compound, case, method, remark, "Fermi level above E_V at which the stable charge state changes between 0 and -1, for a hydrostatic volume change of -1.5% [eV]", "Fermi level above E_V at which the stable charge state changes between 0 and -1, for a hydrostatic volume change of +1.5% [eV]", (0/-1) charge transition level above the VBM at -2% biaxial strain in the (001) plane [eV], (0/-1) charge transition level above the VBM at +2% biaxial strain in the (001) plane [eV], "Fermi level above E_V at which the stable charge state changes between 0 and -1, for the lowest-energy defect orientation at -1% strain under uniaxial stress along [100] [eV]", "Fermi level above E_V at which the stable charge state changes between 0 and -1, for the lowest-energy defect orientation at +1% strain under uniaxial stress along [100] [eV]"
4H-silicon carbide, "Ir-on-Si substitution (IrSi), lowest formation energy configuration for each q", DFT-HSE06, not checked against measurements, 2.376, 2.336, 2.371, 2.147, 2.281, 2.261